First-principles data

H-terminated Si(110) except at the reaction site, reaction CH3* + H* → CH4(g) (recombinative desorption) at two bonded surface atoms (Ge-CH3 and Ge-H), cell cross-section 1.25 nm² parallel to the surface by HSE06-D3(BJ)//r²SCAN+rVV10 with a ωB97M-V cluster correction (remark: r2SCAN+rVV10 missed its lab check on barriers) -> activation barrier (from the start of the path) 2.91 eV, reverse barrier (from the adsorbed products) 1.90 eV